First-principles data

| Compound | System | Functional | Remark | Result |
|---|---|---|---|---|
| bare, unpassivated amorphous InGaZnO₄ | Cl atom (bonded to Zr, and to In of the surface) of intact adsorbed ZrCl4, adsorbate coverage of 0.86 per nm² | HSE06 ΔSCF on r²SCAN+rVV10 geometries | its lab check passed, but had no case like this; one small patch, and a learned potential made the glass | Cl 2p3/2 core ionization energy (relative to the vacuum level of the surface with no adsorbate, calibrated using one experimental peak) 204.82 eV |
| silanol-terminated SiO₂ (α-cristobalite, (101) face) with 4.9 single ≡Si–OH sites per nm² | N atom (in C6H17HfN2; bonded to 2 C and Hf; one of 2 alike) of the adsorbed product of the step O-Hf(NEtMe)3* + H2 → O-HfH(NEtMe)2* + HNEtMe (earlier: Hf(NEtMe)4 binds at O-H and loses NEtMe as HNEtMe), adsorbate coverage of 0.61 per nm² | HSE06 ΔSCF on r²SCAN+rVV10 geometries | not checked against measurements; the product may have lower forms | EB(N 1s) − EB(N 1s of N bonded to 2 C and one Hf in gaseous TEMAH) 0.03 eV |